Computed values

With r2SCAN ΔSCF on r2SCAN+rVV10 geometries, we obtain for an O atom (in C2H7O3Si; bonded to 2 O) of the adsorbed product of the step O-SiHMe2* + O3 → O-SiMe2(OOOH)* (earlier: SiH2Me2 binds at O-H and loses H as H2) on α-cristobalite SiO2(101) with 4.9 single silanols per nm² (coverage 0.61 per nm²) (remark: not checked against measurements; the product may have lower forms) an initial-state part of the O 1s shift (relative to O bonded to 2 O in gaseous O3) of -4.67 eV.